aqueous oxidation of the Si-Si bond of Si(OH)-Si under the dimer of a nine-atom cage cut from Si(100) and capped with H (a cluster model of silicon) by H2O2, 3 further explicit waters, etchant at 1 mol/L, multistep oxidation
functional: LC-ωPBE-D3(BJ)/SMD//B3LYP-D4
remark: this method missed its lab check
ΔG‡ at 25 °C (maximum rise in G from the reactants or any prior minimum): 104.6 kJ/mol
log10 of the reaction rate per bond in 1/s from the Eyring equation at 25 °C with 1 M etchant: -5.5

a-InGaZnO4 model prepared by cooling at 270 K/ps, O atom (bonded to 1 In, 1 Ga and 1 Zn; to 2 In and 1 Ga without the defect; 2.22 Å from the defect) at an O vacancy holding one H (charge +1; as H on metal; the missing O was bonded to 1 In and 3 Zn; nearest metals Zn at 1.9 Å, Zn at 2.3 Å, In at 2.6 Å, Zn at 2.9 Å and Ga at 3.2 Å)
functional: HSE06 on r²SCAN geometries
remark: such values missed their lab check; a learned potential made the glass; includes a lasting rearrangement of the glass
C_Q (e²qQ/h) of ¹⁷O: 4.06 MHz

gaseous Ga(SH), name: (sulfanyl)gallium
functional: binary-encounter-Bethe (BEB) theory on Hartree-Fock orbitals with an ωB97M-V threshold
remark: not checked against measurements
k_iz (Maxwellian, T_e = 2 eV): 5e-16 m³/s
k_iz (Maxwellian, T_e = 3 eV): 3.2e-15 m³/s
k_iz (Maxwellian, T_e = 5 eV): 1.7e-14 m³/s
k_iz (Maxwellian, T_e = 10 eV): 6.9e-14 m³/s

SiO2 (amorphous, free surface OH: 1.4 nm⁻²), etch step (*O)3SiF + HF(g) + HF(g) → (*O)2SiF2 + *OH + HF(g) (HF breaking the Si-O back bond, with a second HF as the proton's relay), at the Si that starts bonded to F at 1.58, O at 1.63, O at 1.63 and O at 1.65 Å, whose 1.65 Å bond breaks, 1.45 nm² cell
functional: r²SCAN+rVV10
remark: one patch of a glass that a learned potential made; one site of one small amorphous model; other bonds change too; the surface is metastable, as it has a lower form
product Si-F bond length (new bond): 1.58 Å
product O-H bond length (new bond): 0.96 Å

unsupported (110) nanosheet comprising 6 cationic layers of t-Hf0.5Zr0.5O2 (P42/nmc), indexed on a 3.6 × 3.6 × 5.2 Å cell, Hf and Zr in alternate planes, with 2 H2O taken up on each face per 26 Å² cell
functional: LDA on r²SCAN+rVV10 geometries
remark: the same calculation in r2SCAN+rVV10 missed its lab check; it may have no barrier to the lower form; only metastable
surface energy γ (mean of both faces, relative to the crystal and free H2O at 0 K): -0.66 J m⁻²
integral adsorption energy per H2O, starting from the uncovered film (negative for exothermic uptake): -2.327 eV

one Bi atom on free-standing monolayer 1H-MoSe2 with a vacancy of one Mo and all its six Se neighbours
functional: rev-vdW-DF2 on r²SCAN+rVV10 geometries
remark: the same calculation in r2SCAN+rVV10 missed its lab check; the empty opening is metastable
binding energy at the most stable site, relative to the free atom (positive = bound): 6.12 eV
energy relative to an adatom on the pristine sheet at its deepest site: -5.72 eV

HfO2 (amorphous, 6.7 surface OH per nm²), surface O atom (bonded to H and Hf, and to Hf of the adsorbate; 0.1 Å above the adsorbate-free surface's top heavy atom) beside reacted HfCp(NMe2)3 (split into C9H17HfN2 (on O) and C2H7N (with H from the slab, with no bond to the surface)), coverage 0.84 per nm²
functional: r²SCAN on r²SCAN+rVV10 geometries
remark: one small patch, and a learned potential made the glass; other products may be lower
net Bader charge of the oxygen atom in the ground state: -1.30 e
Bader charge of O with the core hole (hole charge included): -0.80 e

isolated neutral Au–Hg atom pair, lowest electronic state found, classical scattering by the repulsive part of the potential, Au striking Hg at rest, by laboratory energy
functional: scalar-relativistic r²SCAN
remark: not checked against measurements
nuclear stopping power per unit atomic number density at 198 eV: 606 eV Å²
nuclear stopping power per unit atomic number density at 595 eV: 1210 eV Å²
nuclear stopping power per unit atomic number density at 1982 eV: 2360 eV Å²
nuclear stopping power per unit atomic number density at 5946 eV: 4100 eV Å²

bare NiAl(110), surface Al atom (bonded to 6 Ni and 3 Al, and to N of the adsorbate; 0.1 Å above the adsorbate-free surface's top heavy atom) beside intact adsorbed benzotriazole, coverage 1.08 per nm²
functional: RPBE ΔSCF on r²SCAN+rVV10 geometries
remark: its lab check passed, but had no case like this; its calibration, in a metal, may not carry over
Al 2p3/2 core-electron binding energy (CEBE) from E_F on a scale anchored to one measured line: 72.86 eV

gaseous BCl2(OSiMe3), name: dichloro(trimethylsiloxy)borane
functional: ωB97M-V//ωB97X-D3(BJ)
remark: not checked against measurements
vertical ionisation energy (VIE): 10.74 eV
AIE: 9.72 eV

gas-phase dissociation Al(allyl)2 → Al(allyl) + allyl
functional: r²SCAN-D4//ωB97X-D3(BJ)
remark: not checked against measurements
BDE(0 K): 1.26 eV

isolated neutral Br–Sb atom pair, lowest electronic state found, spin-unrestricted
functional: scalar-relativistic LDA
remark: unlike r2SCAN's
difference between the numbers of majority- and minority-spin electrons at 0.6 Å: 2

TaBr5* + SiCl3* → TaBr4* + SiBrCl3* on TaSi2(10-12) (Si termination)
functional: harmonic transition-state theory on RPBE//rev-vdW-DF2
remark: the surface itself rearranges; the barrier may be far too high, as the path may not begin at the reactant's lowest pose; only an estimate, as no saddle converged
base-10 logarithm of the per-site forward rate constant in s⁻¹ at 200 °C and unit coverages: 0.3
base-10 logarithm of the per-site forward rate constant in s⁻¹ at 300 °C and unit coverages: 2.5
base-10 logarithm of the per-site forward rate constant in s⁻¹ at 400 °C and unit coverages: 4.1
log10 of the reverse rate coefficient in s⁻¹ per surface site at 300 °C, for unit coverages of the reacting species: 0.8

reaction Ru(dmpd)2* → Ru(CH3C(CH)CHC(CH2)CH3)(dmpd)* + H* on Ru(0001) precovered with 10.1 H per nm², 1.59 nm² cell, dmpd: 2,4-dimethylpentadienyl
functional: RPBE//rev-vdW-DF2
remark: the barrier may be too high, as the path starts above the reactants' lowest state; the search may have missed a lower arrangement of the layer; any barrier to entering the layer is left out; only an estimate, as no saddle converged
transition-state energy relative to the gas-phase reactant: 2.63 eV

WO3 in P21/c, P interstitial (P_i), in the growth that favours it most, with chemical potentials relative to the elements of -2.79 eV for P
functional: r²SCAN with HSE06 band edges
remark: a lower state may be missing; an unsure finite-size correction; not checked against measurements
defect formation energy at the valence band maximum (q = +5): -10.63 eV
formation energy (E_F = E_g/2): -2.86 eV

bixbyite In2O3, Co replacing In (Co_In), in its lowest form at each charge
functional: hybrid DFT (HSE06)
remark: the supercell may bias an open shell's anisotropy; not checked against measurements
algebraically smallest eigenvalue of P_ij, the elastic dipole tensor, in the -1 charge state with E_F at the valence-band edge (positive if the crystal expands): -3.7 eV
intermediate principal value of the elastic dipole tensor (positive = expansive) for charge state -1, Fermi level at the VBM: -3.4 eV
largest elastic dipole eigenvalue at charge -1, Fermi energy at the valence-band maximum (positive if the lattice expands): -3.4 eV

gaseous BH3(NMe3), name: trihydrido(trimethylamine)boron
functional: ωB97M-V//ωB97X-D3(BJ)
H 1s character of the vertically ionized orbital: 54 %
B 2p character of the vertically ionized orbital: 39 %
proportion of the orbital vacated on vertical ionisation lying outside the occupied shells of the free atoms: 5 %
√⟨r²⟩ of the orbital emptied upon vertical ionization: 1.5 Å

gas-phase dissociative electron attachment e⁻ + WCl5(NHMe) → WCl4(NHMe) + Cl⁻
functional: PBE0-D3(BJ)//ωB97X-D3(BJ)
remark: not checked against measurements
thermochemical threshold at 0 K: -1.46 eV

H2 adsorbed on Mo(321) already carrying 10.8 F adatoms per square nanometre, 1.11 nm² cell
functional: r²SCAN+rVV10//rev-vdW-DF2
remark: the same calculation in rev-vdW-DF2 missed its lab check on clean surfaces; it may split as it lands; it binds differently on the clean surface
ΔE_ads relative to the clean surface (positive = weaker adsorption): 0.49 eV

amorphous multicomponent oxide with In, Ga and Zn cations in a mole ratio of 1:1:2, O atom (bonded to 2 Ga and 1 Zn; 3.23 Å from the defect) at an O vacancy (charge +2; the missing O was bonded to 2 Ga and 1 Zn; nearest metals Ga at 2.1 Å, Zn at 2.4 Å, Zn at 3.1 Å, Ga at 3.2 Å and Zn at 3.5 Å)
functional: HSE06 on r²SCAN geometries
remark: such values missed their lab check; a learned potential made the glass
C_Q (e²qQ/h) of ¹⁷O: 5.66 MHz

4H-SiC, migration of the Ta interstitial, path: the lowest for long-range travel within one plane, charge 0
functional: DFT (r2SCAN)
remark: a rival form or path lies close; not checked against measurements
pressure derivative of the migration barrier, dE_m/dP: 3.8 Å3

Ca-Hf co-doped wurtzite GaN with 25% Ca and 25% Hf on the cation sites, stress-free, one quasi-random Ga24Ca12Hf12N48 cell, lowest unconstrained path found for polarization reversal in 48 formula units
functional: DFT (r2SCAN)
remark: not checked against measurements
activation barrier for ferroelectric switching: 46.2 meV per formula unit

a parallel bilayer of WS2 sliding from AbA BcB to AbA CaC stacking, under a vertical pressure of 1 GPa, sites lettered from the bottom, anions in capitals
functional: HSE06-D3(BJ) on r²SCAN+rVV10 geometries
remark: not checked against measurements
change in electrostatic potential difference across the slab (vacuum above minus vacuum below): 124.7 mV
switchable 2D polarization (half the absolute change in out-of-plane dipole moment per unit area): 0.552 pC/m

hydroxyl-covered α-Al2O3(0001) surface bearing 15.3 bridging OH groups nm⁻², reaction O-H* + SiMe3(NMe2) → O-SiMe3* + HNMe2 (first ligand exchange), 1.37 nm² cell
functional: HSE06-D3(BJ)//r²SCAN+rVV10
remark: r2SCAN+rVV10 missed its lab check on barriers; a higher saddle may lie on the way; a lower path may exist; includes a rearrangement after desorption; no saddle was found; the by-product is still bonded
overall kinetic barrier for reaction and desorption (largest cumulative climb between any state and a later one): 2.06 eV

gaseous AsEt3, name: triethylarsine
functional: CCSD(T)//ωB97X-D3(BJ)
vertical ionisation energy (VIE): 8.37 eV
AIE: 7.71 eV

Si in Fd-3m, arsenic replacing silicon at the Frank partial dislocation bordering an inserted extra plane, Burgers vector 1/3⟨111⟩, line along ⟨110⟩, fault plane (111), core structure: 5/7 ring, with every atom fourfold, one defect per 15.4 Å of line
functional: dielectric-dependent r²SCAN hybrid on r²SCAN geometries
remark: the same calculation in r2SCAN missed its lab check
defect–dislocation interaction energy at defect charge q = +1, with attraction counted as positive: 0.33 eV

reaction Ni(dmap)* → Ni* + dmap* on Si-terminated NiSi2(111), dmap: 1-dimethylamino-2-propoxide
functional: rev-vdW-DF2
remark: this method missed its lab check; no saddle was found on the path
forward barrier on the proposed reaction coordinate, measured from the adsorbed reactant: 0.58 eV

InP(100)-(2×2), ending in P dimers with one H each, etch step *In + *PH + HF(g) + NH3(g) → *In-F + *PH-H + NH3(g) (HF splitting its H-F bond over In and PH, with NH3 as the proton's relay), 1.39 nm² cell
functional: ωB97M-V//r²SCAN+rVV10
remark: not checked against measurements
E_a from the adsorbed state: 0.96 eV
transition state energy with respect to the separated reactants: -0.16 eV
activation energy of the reverse reaction, measured from the adsorbed products: 0.71 eV

reaction of adsorbed AlI with adsorbed H to give adsorbed Al and adsorbed HI on the Al/Rh-terminated (110) surface of RhAl
functional: rev-vdW-DF2
remark: this method puts whole depositions too far uphill
reaction energy with each species adsorbed separately: 1.85 eV

an intermediate of the gas-phase ligand exchange MoO2Cl2 + Al(N(CH3)2)3 → MoO2(N(CH3)2)Cl + Al(N(CH3)2)2Cl, singlet, with both the old and the new bonds
functional: ωB97X-D3(BJ)
entropy difference ΔS vs. free reactants (298 K, 1 bar): -188.0 J/(mol K)
Hirshfeld partial charge summed over the first reactant's atoms: -0.07 e

Rh(CH2CHCHCH2)Cp adsorbed on Rh(211)
functional: rev-vdW-DF2
minimum Rh-Rh bond length between adsorbate and surface: 2.59 Å
closest C(ads)–Rh(surf) contact: 2.14 Å
length of the longest C-C bond within the adsorbed species: 1.47 Å
largest Rh-C bond length inside the adsorbate: 2.37 Å

pristine TiN(100), reaction GaMe3 → GaMe2* + Me* (GaMe3 = trimethylgallium), 1.16 nm² cell
functional: rev-vdW-DF2//r²SCAN+rVV10
remark: not checked against measurements
ΔE_r for forming the adsorbed products from the non-interacting reactants: -0.52 eV